## N hopping along the Cu/TiN coincidence interface (Cu(111) ∥ TiN(111), Ti-terminated), 4:3 coincidence cell, rotation angle 30°, TiN strained by -2.4% and -2.4%
RPBE results
remark: the same calculation in r2SCAN missed its lab check; an idealized interface
migration barrier of the interstitial N (along [-101]): 0.70 eV
migration barrier of the interstitial N (along [1-21]): 0.70 eV